Aluminum at the zinc position (Al_Zn) in Cs₃ZnBr₅ (No. 140) (1 in 4) was studied in GGA-PBEsol, where its net spin moment of the cell equals 1.001 μB and its largest spin moment on one atom equals 0.212 μB.

Phosphorus at the selenium position (P_Se) in β-InSe (No. 194) (1 in 16) was studied in PBE+D3(BJ) (remark: doubtful: the moment doesn't fit the electron count, so bands are partly filled on this k-mesh), where its net spin moment of the cell equals 0.556 μB and its largest spin moment on one atom equals 0.057 μB.

Within GGA-PBE, a neutral cesium-site vacancy (V_Cs) (site 1 of 3) in Cs₃SbAsI₉ (No. 156) (28-atom cell) is found to have a net spin moment of the cell of 0.919 μB and a largest spin moment on one atom of 0.076 μB.

A neutral beryllium-site vacancy (V_Be) in BeSiP₂ (No. 160) (52-atom cell) was studied in HSE (remark: doubtful), where its net spin moment of the cell equals 2 μB.

Gallium at the germanium position (Ga_Ge) in ordered Sn₀.₂₅Ge₀.₅Si₀.₂₅O₂ (No. 5) (1 in 4) was studied in GGA-PBE, where its net spin moment of the cell equals 1 μB and its largest spin moment on one atom equals 0.455 μB.

Within PBE0@PBE, bismuth at the tellurium position (Bi_Te) in ordered MgS₀.₅Te₀.₅ (No. 8) (under +2.4% of biaxial strain in the (11-20) plane (on the ordered crystal's own axes), 1 in 8) is found to have a net spin moment of the cell of 1 μB and a largest spin moment on one atom of 0.203 μB.

Within GGA-PBE, a neutral aluminum antisite on the phosphorus site (Al_P) (next to 2 Al and 2 Ga) in GaAl₅AsP₅ (No. 25) (24-atom cell) (remark: doubtful: the moment doesn't fit the electron count, so bands are partly filled on this k-mesh) is found to have a net spin moment of the cell of 0.560 μB and a largest spin moment on one atom of 0.045 μB.

The neutral sodium self-interstitial (Naᵢ) in Suzuki phase Na₆CdCl₈ (30-atom cell) was studied in GGA-PBEsol (remark: doubtful), where its net spin moment of the cell equals 0.006 μB and its largest spin moment on one atom equals 0.001 μB.

A neutral sulfur antisite on the gallium site (S_Ga) (site 3 of 4) in ordered GaTe₀.₂₅Se₀.₅S₀.₂₅ (No. 156) (32-atom cell) was studied in PBE+D3 (remark: doubtful: the moment doesn't fit the electron count, so bands are partly filled on this k-mesh), where its net spin moment of the cell equals 0.882 μB and its largest spin moment on one atom equals 0.277 μB.

A neutral N vacancy (site 3 of 6) in ScGa2Al3N6 (Cm) (36-atom cell) was studied in GGA-PBEsol, where its net spin moment of the cell equals 1 μB and its largest spin moment on one atom equals 0.124 μB.

Cadmium at the indium position (Cd_In) in InGaAlP₃ (No. 156) (1 in 4) was studied in GGA-PBE (remark: doubtful: the moment doesn't fit the electron count, so bands are partly filled on this k-mesh), where its net spin moment of the cell equals 0.552 μB and its largest spin moment on one atom equals 0.069 μB.

Within GGA-PBEsol, boron at the silicon position (B_Si) in TiSiO₄ (No. 5) (1 in 6) is found to have a net spin moment of the cell of 1 μB and a largest spin moment on one atom of 0.155 μB.

Silicon at the gallium position (Si_Ga) in GaBP₂ (No. 156) (1 in 9) was studied in GGA-PBEsol (remark: doubtful), where its net spin moment of the cell equals 0.163 μB and its largest spin moment on one atom equals 0.003 μB.

Within r²SCAN, selenium at the bromine position (Se_Br) in Li₃Cl₂Br (No. 12) (1 in 5) is found to have a net spin moment of the cell of 1 μB and a largest spin moment on one atom of 0.471 μB.

Within GGA-PBE, Sb substituting for Ge in KAgGeF6 (F-43m) (1 in 4) is found to have a net spin moment of the cell of 0.983 μB and a largest spin moment on one atom of 0.200 μB.

Gallium at the manganese position (Ga_Mn) in rhodochrosite (MnCO₃) (No. 167) (1 in 8) was studied in GGA-PBEsol, where its net spin moment of the cell equals 4 μB and its largest spin moment on one atom equals 4.455 μB.

Within GGA-PBE, aluminum at the germanium position (Al_Ge) in Tl₂MnGeTe₄ (No. 121) (1 in 4) (remark: doubtful) is found to have a net spin moment of the cell of 0.005 μB and a largest spin moment on one atom of 4.681 μB.

Within vdW-DF-cx, scandium at the titanium position (Sc_Ti) (site 1 of 2) in Ti₃VO₈ (No. 65) (1 in 6) is found to have a net spin moment of the cell of 0.995 μB and a largest spin moment on one atom of 0.540 μB.

Within r²SCAN, a neutral O vacancy (site 3 of 6) in monoclinic WO3 (P21/c) (32-atom cell) (remark: doubtful) is found to have a net spin moment of the cell of 0.222 μB and a largest spin moment on one atom of 0.063 μB.

Within GGA-PBEsol, hafnium at the titanium position (Hf_Ti) in TiVAl₂O₆ (No. 148) (1 in 4) is found to have a net spin moment of the cell of 12 μB and a largest spin moment on one atom of 2.217 μB.

The neutral nitrogen self-interstitial (Nᵢ) in SiGe₂N₄ (No. 122) (28-atom cell) was studied in r²SCAN, where its net spin moment of the cell equals 1 μB and its largest spin moment on one atom equals 0.354 μB.

A neutral sulfur-site vacancy (V_S) in ZrSSe (No. 156) (27-atom cell) was studied in PBE+D3(BJ) (remark: doubtful), where its net spin moment of the cell equals 0.269 μB and its largest spin moment on one atom equals 0.024 μB.

Within vdW-DF-cx, a neutral O vacancy (5-fold site) in KMnO2 (Pnma) (32-atom cell) is found to have a net spin moment of the cell of 0.000 μB and a largest spin moment on one atom of 3.393 μB.

Within r²SCAN, Tl6SeI5 (Imm2) (far pair) (remark: doubtful) is found to have a net spin moment of the cell of 0.000 μB and a largest spin moment on one atom of 0.000 μB.

Within HSE, a neutral antimony-site vacancy (V_Sb) (site 2 of 2) in SbNiO₃ (No. 146) (40-atom cell) (remark: doubtful) is found to have a net spin moment of the cell of 0.000 μB and a largest spin moment on one atom of 1.716 μB.

A neutral nitrogen-site vacancy (V_N) (next to 2 Al and 2 Ga) in InGa₃Al₂N₆ (No. 8) (36-atom cell) was studied in GGA-PBEsol (remark: doubtful), where its net spin moment of the cell equals 0.412 μB and its largest spin moment on one atom equals 0.053 μB.

Within GGA-PBEsol, tungsten at the titanium position (W_Ti) in CrTiCN (No. 160) (under +2% of biaxial strain in the (0001) plane, 25% W) (remark: not the ground state) is found to have a net spin moment of the cell of 7.033 μB and a largest spin moment on one atom of 1.900 μB.

Within GGA-PBE, a neutral phosphorus-site vacancy (V_P) (site 3 of 4) in ordered Ga₀.₇₅Al₀.₂₅P (No. 156) (32-atom cell) (remark: doubtful: the moment doesn't fit the electron count, so bands are partly filled on this k-mesh) is found to have a net spin moment of the cell of 0.506 μB and a largest spin moment on one atom of 0.036 μB.

Within GGA-PBE, nitrogen at the oxygen position (N_O) in Cu₂CaO₂ (No. 141) (25% N) (remark: doubtful: the moment doesn't fit the electron count, so bands are partly filled on this k-mesh) is found to have a net spin moment of the cell of 0.897 μB and a largest spin moment on one atom of 0.159 μB.

Within GGA-PBEsol, a neutral tin-site vacancy (V_Sn) (site 1 of 2) in SnSi₅ (No. 42) (36-atom cell) (remark: doubtful) is found to have a net spin moment of the cell of 0.140 μB and a largest spin moment on one atom of 0.013 μB.

Nitrogen at the oxygen position (N_O) in PbSb2O6-type CaSb₂O₆ (No. 162) (2.08% N) was studied in LDA, where its net spin moment of the cell equals 1 μB and its largest spin moment on one atom equals 0.759 μB.

Within LDA, a neutral chromium-site vacancy (V_Cr) (site 2 of 3) in Cr₂S₃ (No. 148) (30-atom cell) (remark: doubtful: the moment doesn't fit the electron count, so bands are partly filled on this k-mesh) is found to have a net spin moment of the cell of 1.649 μB and a largest spin moment on one atom of 2.000 μB.